Simulation summary

orthorhombic LaGe5 [Immm, No. 71], neutral Ge monovacancy (VGe) (10-fold site), 24-atom cell, Ge-rich; HSE (remark: doubtful: it includes the strain energy of another functional's geometry); E_form -0.28 eV